## Sr4Ga7Al3Ge13 [P-43n]
r²SCAN results
B0: 64 GPa

## InGaP2 [P3m1]
r²SCAN results
B0: 75 GPa

## Co4Ni4Cu [I4/mmm]
r²SCAN results
B0: 206 GPa

## YHfOF5 [Pmc2_1]
r²SCAN results
B0: 104 GPa